Computed values

Q: What does DD-r2SCAN give for a complex of a native oxygen interstitial and aluminum replacing gallium (Oᵢ–Al_Ga) in InGaZnO₄ (No. 10) (cation-ordered structure, total magnetic moment 1 μB for q = -1 and 0 μB for q = -2, metastable configuration at q = -2) (remark: one charge is never the lowest (negative U); the pair isn't bound at some charges)?
A: The mass-weighted displacement ΔQ between the charge states (-1/-2) is 6.50 amu^½ Å and the largest displacement of an atom between the charge states (-1/-2) is 0.76 Å.

Task: estimate the HSE result for interstitial O near the a-Al₂O₃/a-SiO₂ interface (on the a-Al₂O₃ side, 0.9 Å from interface 2, bonds to Al: 4 at charge +2, 4 at charge -2) (remark: one site in one model; the glass itself may hold the carrier; the defect moves or rebonds away from this site; an unsure charge correction; this method missed its lab check; includes rebonding).
Answer: mass-weighted displacement ΔQ between the charge states (+2/0) 14.1 amu^½ Å

Task: estimate the DD-r2SCAN result for gold replacing zinc (AuZn) in zincite (ZnO) (total magnetic moment 1 μB for q = +2 and 0 μB for q = +1).
Answer: mass-weighted displacement ΔQ between the charge states (+2/+1) 2.25 amu^½ Å and largest displacement of an atom between the charge states (+2/+1) 0.15 Å

Task: estimate the r²SCAN result for Hg on Ti's site in tetragonal SrTiO3 (I4/mcm) (net spin 0 μB at charge 0 and 1 μB at charge -1, in a metastable form at charge 0) (remark: one charge is never the lowest (negative U); depends on the cell's size; may include a distortion of the host itself).
Answer: mass-weighted displacement ΔQ between the charge states (0/-1) 2.01 amu^½ Å and largest displacement of an atom between the charge states (0/-1) 0.16 Å

Task: estimate the DD-r2SCAN result for a complex of a missing gallium atom and magnesium replacing gallium (VGa–MgGa) in β-Ga₂O₃ (Ga sites with 4 O ligands, mean bond length 1.84 Å, and 4 O ligands, mean bond length 1.84 Å, net spin moment 2 μB when the charge is +2 and 1 μB when it is +1) (remark: the same atoms are lower as another defect).
Answer: mass-weighted displacement ΔQ between the charge states (+2/+1) 2.64 amu^½ Å and largest displacement of an atom between the charge states (+2/+1) 0.14 Å

Q: What does HISS give for a complex of a missing gallium atom and tellurium replacing arsenic (VGa–TeAs) in zinc-blende GaAs (No. 216) (total magnetic moment 2 μB for q = 0 and 1 μB for q = -1)?
A: The mass-weighted displacement ΔQ between the charge states (0/-1) is 3.57 amu^½ Å and the largest displacement of an atom between the charge states (0/-1) is 0.17 Å.

Task: estimate the HISS result for iron replacing lanthanum (FeLa) in A-type La₂O₃ (total magnetic moment 4 μB for q = -1 and 3 μB for q = -2) (remark: it has rearranged away from the named sites).
Answer: mass-weighted displacement ΔQ between the charge states (-1/-2) 7.93 amu^½ Å and largest displacement of an atom between the charge states (-1/-2) 0.91 Å

Task: estimate the HISS result for Cr on Si's site in Si2N2O (Cmc21) (net spin 1 μB at charge +1 and 2 μB at charge 0).
Answer: mass-weighted displacement ΔQ between the charge states (+1/0) 1.19 amu^½ Å and largest displacement of an atom between the charge states (+1/0) 0.12 Å

Q: What does HSE give for a native boron interstitial (Bᵢ) in cubic BN (spin magnetic moments of 0 and 1 μB in charge states +1 and 0, respectively, metastable in charge state +1)?
A: The mass-weighted displacement ΔQ between the charge states (+1/0) is 3.49 amu^½ Å and the largest displacement of an atom between the charge states (+1/0) is 0.60 Å.

Task: estimate the HSE result for O interstitial close to the Si(001)/HfSiO₄ interface (0.5 Å into the Si from interface 2, lower (001) face of Si against HfSiO₄, bonded to 3 Si at charge +2 and to 2 Si at charge -2) (remark: one site in one model; one charge is only metastable; its rebonding leaves an atom further out short of a bond; this method missed its lab check; includes rebonding).
Answer: mass-weighted displacement ΔQ between the charge states (0/-1) 11.3 amu^½ Å

Task: estimate the HSE result for a complex of a hydrogen interstitial and a substitutional magnesium atom (Hᵢ–Mg_C) in C (No. 227) (total magnetic moment 2 μB for q = +1 and 1 μB for q = 0).
Answer: mass-weighted displacement ΔQ between the charge states (+1/0) 0.74 amu^½ Å and largest displacement of an atom between the charge states (+1/0) 0.33 Å

Q: What does r²SCAN give for antimony replacing hafnium (SbHf) in ordered Hf₀.₅Zr₀.₅O₂ (No. 7) (spin magnetic moments of 0 and 1 μB in charge states -3 and -4, respectively, metastable in charge state -4) (remark: one charge is never the lowest (negative U); the same atoms are lower as another defect; one charge would lose its carrier to a band)?
A: The mass-weighted displacement ΔQ between the charge states (-3/-4) is 4.21 amu^½ Å and the largest displacement of an atom between the charge states (-3/-4) is 0.27 Å.